Computed values

formula & space group & case & functional & remark & result \\
\hline
orthorhombic Ga3AsP3H3 & Cmc21, no. 36 & - & HSEsol & - & ε(0) 9 \\
tetragonal ordered PtSe0.2S0.8 & P42/m, no. 84 & (121) face & DFT-r2SCAN & - & ionization potential 5.7 eV \\
Cr2SiO5 & I41/amd & temperature: 600, mass of: Cr, mass: 27.0 & Boltzmann equation in the hybrid HSE06, with Cr's mass set to 27 & without scattering by spins & HSE06 phonon thermal conductivity in the b direction at 600 K from Boltzmann transport theory with one element's mass artificially altered 17.90 W/mK; lattice thermal conductivity along the c axis at 600 K (BTE, HSE06) with the atomic mass of one element altered 8.46 W/mK \\
trigonal LiBiSe2 & P-3m1, no. 164 & - & r²SCAN+rVV10 & - & net magnetization 0.0 μ_B/atom \\
orthorhombic Nb2O3N & Imm2, no. 44 & - & DFT-r2SCAN & - & minimum plasma energy over polarizations 0.54 eV; principal plasma energy ratio ħω_p,mid/ħω_p,max 0.27; solar-weighted absorptance of a planar surface 66 %; luminous transmittance in daylight (10 nm film) 85 %; −Re(ε)/Im(ε) at a wavelength of 633 nm 0.00; spectral reflectance at 633 nm 21 % \\
delafossite LaCuO2 & R-3m, no. 166 & - & DFT-r2SCAN & - & r2SCAN electronic dielectric constant 4.55 \\
orthorhombic In(TeO3)Br & Pmn21, no. 31 & - & DFT-r2SCAN & - & atomic volume 22 Å³/atom \\
triclinic Cs2AgSbTe4 & P-1, no. 2 & temperature: 300 & Boltzmann equation in PET-MAD, on a structure that the potential relaxed and DFT didn't & - & average phonon broadening relative to mode frequency at 300 K from the BTE with a machine-learning force field 10.33 % \\
rhombohedral KBaBiTeO6 & R3, no. 146 & - & DFT-r2SCAN & - & net magnetization 0.0 μ_B/atom \\
Ti3Co2Zn & Fd-3m & - & a learned potential, quasi-harmonic to first order, on a structure that the potential relaxed and DFT didn't & - & average linear thermal expansion coefficient at 300 K (machine-learning potential) 10.2 10⁻⁶/K; mean αL (ML potential, 300–1000 K) 10.9 10⁻⁶/K; average Grüneisen parameter at 300 K from a machine-learning potential 1.67; thermal pressure coefficient at 300 K from a machine-learning potential 4.52 MPa/K; linear thermal expansion coefficient along the a axis at 300 K from a machine-learning potential 10.2 10⁻⁶/K; αb (300 K, MLIP) 10.2 10⁻⁶/K \\
AgGaSnSiP4 & Pc & - & DFT-HSE06 & - & computed direct band gap 1.31 eV; computed band gap with SOC 1.30 eV \\
monoclinic Cu2ZnSiTeS3 & Cm, no. 8 & - & Boltzmann equation in r²SCAN & - & off-diagonal fraction κOD/κL at 300 K (BTE, r2SCAN) 1.70 %; ratio of maximum to minimum directional lattice thermal conductivity at 300 K from the Boltzmann transport equation with the r2SCAN functional 1.27; smallest principal value of the lattice thermal conductivity tensor at 300 K from the Boltzmann transport equation with r²SCAN 5.11 W/mK; mean fractional phonon linewidth at T = 300 K from r²SCAN Boltzmann transport calculations 2.92 %; Tr(κL)/3 at 300 K from DFT (r2SCAN) and the Boltzmann transport equation 5.65 W/mK \\